Simulation summary

| Formula | Symmetry | Method | Magnetic moment [μB per atom] |
|---|---|---|---|
| Pb4Fe3O8Br | P4/mmm | r2SCAN+U | 0.00 |
| RaCoF4 | P21 | r2SCAN+U | 0.00 |
| Sr2Cu(OH)6 | P21/c | r²SCAN | 0.00 |
| Mn2FeO5 | Cmcm | r2SCAN+U | 0.25 |
| MnPS3 | R-3 | r2SCAN+rVV10 | 0.00 |
| NaFeCl4 | P212121 | r2SCAN+U+rVV10 | 0.00 |
| CuFe2(P2O7)2 | P21/c | r2SCAN+U | 0.43 |
| MgNi2O3 | Immm | r2SCAN+U | 0.00 |
| Ni2GaO2(BO3) ludwigite | - | r2SCAN+U | 0.00 |
| LaCrO4 | P21/c | r2SCAN+U | 0.17 |
| TiRu7O16 | Immm | r²SCAN | 0.08 |
| CaCrTeO6 | P-31c | r²SCAN | 0.00 |
| NiSiO3 | C2/c | r2SCAN+U | 0.00 |
| NiWO4 | P2/c | r2SCAN+U | 0.00 |
| CuVF6 | P-1 | r²SCAN | 0.00 |
| NiPS3 | C2/m | r2SCAN+rVV10 | 0.00 |